DFT results

Crystal & Symmetry & System & Functional & Enthalpy of formation [eV per atom] & measured \\
\hline
Hg2As2O7 & C2/c & - & r²SCAN & -0.98 & - \\
Cs2Ra2SnTe & P21/m & - & r²SCAN & -0.89 & - \\
monoclinic Cs2Al2O3(O2) & C2/m & - & r2SCAN+rVV10 & -2.45 & - \\
rhombohedral Ba2PbMoO6 & R3 & - & r²SCAN & -2.43 & - \\
PbAl2S4 & I4 & - & r2SCAN+rVV10 & -1.10 & - \\
tetragonal BaZnBi2 & I4/mmm & - & r2SCAN+rVV10 & -0.62 & - \\
cubic ScSn3 & Pm-3m & - & r²SCAN & -0.21 & - \\
RbSr2Nb3O10 & P4/mmm & - & HSE06 & -2.89 & - \\
tetragonal NdSbTe & P4/nmm & - & r2SCAN+rVV10 & -1.41 & - \\
KCuBeSiSe4 & Ama2 & - & r2SCAN+rVV10 & -0.74 & - \\
tetragonal LiYO2 & I41/amd & - & PBE & -2.91 & - \\
hexagonal La2Ru2I & P63/mmc & - & r2SCAN+rVV10 & -0.69 & - \\
monoclinic Cs2AgPSe4 & C2 & - & r2SCAN+rVV10 & -0.77 & - \\
hexagonal ZnZrN2 & P63/mmc & - & r²SCAN & -1.02 & - \\
rhombohedral AlGePo & R-3m & - & rev-vdW-DF2 & -0.14 & - \\
rhombohedral Pr2MgAu5Hg2 & R-3m & - & r²SCAN & -0.59 & - \\
rhombohedral CaIn6P6 & R-3m & no spin & r²SCAN & -0.49 & - \\
hexagonal LiBaAu & P-6m2 & - & PBE & -0.54 & - \\
tetragonal HfW3N & P4/nmm & - & r²SCAN & -0.71 & - \\
orthorhombic CaY2Te2Se & Immm & - & r2SCAN+rVV10 & -1.80 & - \\
LiOH & P4/nmm & - & r2SCAN+rVV10 & -1.66 & formation enthalpy -484.9 kJ/mol (tetragonal, 298 K) \\
NiHf2S4 & Cm & - & r2SCAN+rVV10 & -1.55 & - \\
tetragonal Li3CuCl2 & P4/nmm & - & optB86b-vdW & -1.26 & - \\
LaNiBiH2 & P63/mmc & - & r²SCAN & -0.61 & - \\